Calculations on Hf2Os2SiH5 in I4mm with the learned potential PET-MAD, at its own relaxed structure and not DFT's yield a mean atomic volume of the MLFF-optimized structure of 9.29 Å³/atom, a MLIP formation energy (MLIP-relaxed structures) of -0.300 eV per atom and a formation energy with respect to competing phases, with relaxations and energies from the same ML interatomic potential of 146 meV per atom.
With r²SCAN, we obtain for orthorhombic KEuNb$_{2}$O$_{6}$ in Imm2, #44 (remark: the magnetic order is undecided) a net magnetic moment μ of 0.68 μB/atom.
With r²SCAN+rVV10, we obtain for MgFeGe in P4/nmm an atomic volume of 15.9 Å³/atom.
With HSE, we obtain for orthorhombic SrCaTiO$_{4}$ in Cmcm, #63 a calculated direct band gap of 5.57 eV.